DFT results

We ran r²SCAN on the (1 0 -1) facet of CuV2O6 (space group P-1, no. 2) and found that its valence band maximum below the vacuum level is 7.41 eV.

We ran r²SCAN on the (1 1 1) facet of Ga4GeS4 (space group Pa-3, no. 205) and found that its valence band maximum below the vacuum level is 6.03 eV.